r2SCAN+D3(BJ) gives Sr₄PdCuZn₂ (space group No. 187) a softest optical mode frequency at q = 0 (negative if unstable) of 17.87 cm^-1. DFT (PBEsol) predicts that Ta5Cr4Mo (space group P4/mmm) (on the lattice of Ta5W4Mo) has a D(E) averaged from about 0.2 eV below to about 0.2 eV above EF of 1.109 states/eV per atom. HLE17 gives NbMo₆ (space group No. 166) a D(E) averaged from about 0.2 eV below to about 0.2 eV above EF of 0.617 states/eV per atom. DFT (PBEsol) gives Ge₂HgS₂Te (space group No. 164) an average volume per atom of 21.6 Å3/atom. rev-vdW-DF2 predicts that SnO (tin monoxide) (space group No. 64) (at 2 GPa) has a calculated electronic band gap of 1.13 eV. When SnO (P4/nmm) at ambient pressure is measured, the band gap is 0.7 eV. r2SCAN meta-GGA predicts that Cd₂GeSe₄ (space group No. 121) has a calculated electronic band gap of 1.76 eV. DFT (PBEsol) gives Li₂CdGeSe₂Te₂ (space group No. 42) an average volume per atom of 26.9 Å3/atom. rVV10 gives AgNCO (space group No. 63) an average volume per atom of 15.3 Å3/atom. MS0 gives Sc₃FeO₆ (space group No. 36) (spins alternating (001) planes) (remark: doubtful: it includes the strain energy of another functional's geometry) an energy relative to the ferromagnetically initialized state of -8.62 meV per Fe atom. HSE06 hybrid DFT predicts that cubic potassium hexafluoroaluminate (+2% biaxial strain in the (001) plane) has an average volume per atom of 16.6 Å3/atom. r2SCAN meta-GGA predicts that 6H-silicon carbide (+0.75% shear strain between [1-100] and [11-20]) has a reciprocal of the direction-averaged inverse hole effective mass of 0.603 m_0, a median energy of optical transitions of 8.017 eV, a strain energy per atom of 0.379 meV/atom and a τ of 1.558 GPa. Measurements on unstrained SiC (6H, P63mc) find a hole mass of 1 m_e. DFT-LDA gives Cr2Ir2Co2GaSi (space group P-4m2) a D(E) averaged from about 0.2 eV below to about 0.2 eV above EF of 0.653 states/eV per atom, a spin polarisation of the electronic states near the Fermi level of 79.99 %, a VRH shear modulus G of 69.61 GPa, an E_Hill of 192.0 GPa, a stiffness matrix element C11 of 406.8 GPa and a stiffness matrix element C12 of 139.4 GPa. r2SCAN meta-GGA predicts that ThMn12-type LaFe₁₂ has a D(E) averaged from about 0.4 eV below to about 0.4 eV above EF of 0.742 states/eV per atom, a spin polarisation of the electronic states near the Fermi level of -57.09 % and a maximum local spin moment of 2.897 μ_B. DFT (PBEsol) predicts that TiTaNb (space group P3m1) has an average volume per atom of 17.2 Å3/atom. r2SCAN+SOC gives Ta₃MoN₂ (space group No. 156) a calculated electronic band gap of 0.00 eV. r2SCAN meta-GGA predicts that CuI₂ (copper(II) iodide) (space group No. 12) has a D(E) averaged from about 0.2 eV below to about 0.2 eV above EF of 0.550 states/eV per atom and an average band velocity magnitude at EF of 4.706 10⁵ m/s. r2SCAN+D3(BJ) predicts that Li₂SnBr₆ (space group No. 162) has a softest optical mode frequency at q = 0 (negative if unstable) of 60.84 cm^-1. PET-OMAD-S (machine-learned potential) gives Ag₂CdGeS₃Te (space group No. 7) a transverse elastic wave velocity in the polycrystal of 1.633 km/s and an elastic Debye temperature θD of 188.6 K. PET-MAD-S 1.6 (machine-learned potential) predicts that AgCu₂GaS₄ (space group No. 31) has a VRH shear modulus G of 17.42 GPa, an E_Hill of 48.43 GPa, a Poisson's ratio (Hill) of 0.390, an isotropic aggregate VP of 4.553 km/s, a transverse elastic wave velocity in the polycrystal of 1.936 km/s and an elastic Debye temperature θD of 242.8 K. optB88-vdW gives Ba3BiAs4 (space group Immm) a bulk modulus K of 38 GPa. DFT (PBEsol) predicts that Mg2NiCd (space group Fm-3m) has a bulk modulus K of 73 GPa. DFT (PBEsol) predicts that Mo₃Mn₅ (space group No. 123) has a crystal density of 9.306 g/cm³, an average nearest-neighbor distance of 2.519 Å, a lattice constant a of 2.963 Å, a length of lattice vector c of 11.43 Å and an average distance from the Mn site to its first coordination shell of 2.681 Å. DFT (PBEsol) gives CrPtPd₆ (space group No. 123) a stiffness matrix element C13 of 172.6 GPa, a stiffness matrix element C33 of 250.8 GPa, a stiffness matrix element C44 of 99.12 GPa, a maximum local spin moment of 2.710 μ_B, a Poisson's ratio (Hill) of 0.344 and an isotropic aggregate VP of 4.839 km/s. HISS gives Hf₅Cd₄Al (space group No. 123) a D(E) averaged from about 0.2 eV below to about 0.2 eV above EF of 0.668 states/eV per atom.